Calculated properties

PBEsol run on Mg3Zn2O5 in I4/mmm, tetragonal finished: mean electron mass = 0.27 m_e
r²SCAN+rVV10 run on FeN (iron mononitride) in P63/mmc, hexagonal finished: net moment = 0.92 μB/atom
r²SCAN run on Mg4ZnCdO6 in Pm, monoclinic finished: lattice constant a = 5.289 Å, lattice constant b = 3.042 Å, lattice constant c = 7.486 Å, density = 5.114 g/cm³, mean distance to the nearest neighbour = 2.113 Å, β of the conventional cell = 90.20 °
PW91 run on SnHgSeTe in Pmm2, -3% uniaxial strain along [001] finished: density of states within about 0.2 eV of the Fermi level = 0.202 states/eV per atom, mean Fermi velocity = 6.724 10⁵ m/s
PBEsol run on SnSiC2 in P63mc, hexagonal, uniaxial [0001] strain of -0.5% finished: mean electronic relative permittivity = 8.419
r²SCAN0 run on KNaI2 in R-3m, rhombohedral, under biaxial strain of +3% in the (0001) plane finished: calculated smallest direct gap = 5.707 eV
PW91 run on ZnAl2S4 (zinc aluminum sulfide), isolated sheet (remark: doubtful) finished: work function = 6.58 eV
rVV10 run on Ti3Co3GeSi2 in P-6, hexagonal finished: calculated band gap = 0.00 eV